{"compound": "Si(CH3)(N(C(CH3)(NCH3))(CH3)) on Co(0001)", "method": "rev-vdW-DF2", "closest N(ads)–Co(surf) contact [Å]": 2.01, "closest Si(ads)–Co(surf) contact [Å]": 2.20, "longest C-N bond length in the adsorbate [Å]": 1.48, "intra-adsorbate C–C bond length [Å]": 1.50, "d_N–Si of the adsorbed species [Å]": 1.92, "d_Si–C of the adsorbed species [Å]": 1.89}